Simulation summary

aluminum on the indium site with added hydrogen near the interface of a-HfO₂ on a-In₂O₃, within non-crystalline In₂O₃, 3.0 Å from interface no. 1 | r2SCAN (remark: one site in one model; its depth differs with its charge; not checked against measurements) | hydrogen binding energy with respect to interstitial H 4.9 Å into amorphous In₂O₃ (positive = bound), Fermi level at the valence-band maximum of amorphous In₂O₃ -0.19 eV | energy to release H to an interstitial site 4.9 Å into amorphous In₂O₃, Fermi level at mid-gap of amorphous In₂O₃ -0.19 eV